Calculated properties

An In atom (bonded to 5 O; 2.81 Å from the defect) at an O vacancy holding two H (charge 0; as two H on metals; the missing O was bonded to 1 In, 1 Ga and 2 Zn; nearest metals Zn at 2.0 Å, Zn at 2.0 Å, Ga at 2.5 Å, In at 2.8 Å and Zn at 3.1 Å) in a-In–Ga–Zn–O with cation ratio In:Ga:Zn = 2:1:2 was studied in r2SCAN (remark: not checked against measurements; a learned potential made the glass; includes a lasting rearrangement of the glass; with the core hole its sign may differ), where its initial-state indium 1s core-electron binding energy minus its mean value in the film without defects equals 0.27 eV and its initial-state contribution to the In 1s binding energy shift, referenced to the same atom with no defect present equals 0.06 eV.
An In atom (bonded to 5 O and 1 H; to 5 O without the defect; 1.98 Å from the defect) at interstitial H (charge -1; as H on metal; nearest metals Zn at 1.7 Å, In at 2.0 Å, In at 2.6 Å, Zn at 3.0 Å and Ga at 3.1 Å) in amorphous In-Ga-Zn oxide (In:Ga:Zn = 1:2:1) was studied in r2SCAN (remark: not checked against measurements; a learned potential made the glass; usually not the lowest form at this charge; without the cell's charged background, about 0.2 eV higher per unit of positive charge; with the core hole its sign may differ), where its initial-state indium 1s core-electron binding energy minus its mean value in the film without defects equals 0.46 eV and its initial-state contribution to the In 1s binding energy shift, referenced to the same atom with no defect present equals 0.11 eV.
Within r2SCAN, an In atom (bonded to 5 O; 3.95 Å from the defect) at interstitial H (charge +1; as a hydroxyl; nearest metals Zn at 2.4 Å, Zn at 2.4 Å, In at 2.5 Å, Zn at 2.8 Å and In at 2.9 Å) in a-In–Ga–Zn–O with cation ratio In:Ga:Zn = 5:1:6 (remark: not checked against measurements; a learned potential made the glass; without the cell's charged background, about 0.2 eV higher per unit of positive charge; with the core hole its sign may differ) is found to have an initial-state indium 1s core-electron binding energy minus its mean value in the film without defects of 0.02 eV and an initial-state contribution to the In 1s binding energy shift, referenced to the same atom with no defect present of 0.07 eV.
An In atom (bonded to 6 O; 3.95 Å from the defect) at interstitial H (charge -1; as H on metal; nearest metals In at 1.9 Å, Zn at 2.0 Å, In at 2.0 Å, Ga at 3.2 Å and In at 3.5 Å) in amorphous In-Ga-Zn oxide (In:Ga:Zn = 4:1:1) was studied in r2SCAN (remark: not checked against measurements; a learned potential made the glass; usually not the lowest form at this charge; without the cell's charged background, about 0.2 eV higher per unit of positive charge; with the core hole its sign may differ), where its initial-state indium 1s core-electron binding energy minus its mean value in the film without defects equals -0.11 eV and its initial-state contribution to the In 1s binding energy shift, referenced to the same atom with no defect present equals 0.07 eV.
Within r2SCAN, an In atom (bonded to 5 O; 3.61 Å from the defect) at interstitial H (charge +1; as a hydroxyl; nearest metals Ga at 2.5 Å, Zn at 2.5 Å, Zn at 2.9 Å, In at 3.1 Å and In at 3.4 Å) in amorphous InGaZnO4 of low density (5.24 g/cm³) (remark: not checked against measurements; a learned potential made the glass; without the cell's charged background, about 0.2 eV higher per unit of positive charge; with the core hole its sign may differ) is found to have an initial-state indium 1s core-electron binding energy minus its mean value in the film without defects of -0.23 eV and an initial-state contribution to the In 1s binding energy shift, referenced to the same atom with no defect present of 0.16 eV.
Within r2SCAN, an In atom (bonded to 5 O; 3.81 Å from the defect) at an O vacancy (charge 0; the missing O was bonded to 2 In and 2 Zn; nearest metals In at 1.8 Å, In at 2.2 Å, Zn at 2.4 Å, Zn at 3.0 Å and Zn at 3.4 Å) in a-In–Ga–Zn–O with cation ratio In:Ga:Zn = 1:1:4 (remark: not checked against measurements; a learned potential made the glass; it may ionize in a larger cell; with the core hole its sign may differ) is found to have an initial-state indium 1s core-electron binding energy minus its mean value in the film without defects of 0.04 eV and an initial-state contribution to the In 1s binding energy shift, referenced to the same atom with no defect present of -0.08 eV.
Within r2SCAN, an In atom (with a share of the trapped electrons; neighbours O at 2.21, 2.22, 2.25 and 2.36 Å; nearest metal Zn at 2.72 Å; 1.84 Å from the defect) at an O vacancy holding one H (charge -1; as H on metal; the missing O was bonded to 3 In and 1 Zn; nearest metals Zn at 1.8 Å, In at 1.8 Å, In at 2.2 Å, Zn at 2.9 Å and In at 3.2 Å) in amorphous oxide of In and Zn in the atomic ratio 2:1 (remark: not checked against measurements; a learned potential made the glass; it may ionize in a larger cell; metals trap two of the electrons, and in HSE06 such forms are almost never as stable as charge +1; without the cell's charged background, about 0.2 eV higher per unit of positive charge; with the core hole its sign may differ) is found to have an initial-state indium 1s core-electron binding energy minus its mean value in the film without defects of 0.42 eV and an initial-state contribution to the In 1s binding energy shift, referenced to the same atom with no defect present of 0.13 eV.
Within r2SCAN, an In atom (bonded to 5 O and 1 H; to 6 O without the defect; 1.98 Å from the defect) at an O vacancy holding one H (charge +1; as H on metal; the missing O was bonded to 2 In, 1 Ga and 1 Zn; nearest metals In at 2.0 Å, In at 2.2 Å, Zn at 2.5 Å, Ga at 2.8 Å and Zn at 3.6 Å) in amorphous In-Ga-Zn oxide (In:Ga:Zn = 5:1:3) (remark: not checked against measurements; a learned potential made the glass; the structure isn't a minimum in HSE06; without the cell's charged background, about 0.2 eV higher per unit of positive charge; with the core hole its sign may differ) is found to have an initial-state indium 1s core-electron binding energy minus its mean value in the film without defects of 0.65 eV and an initial-state contribution to the In 1s binding energy shift, referenced to the same atom with no defect present of 0.27 eV.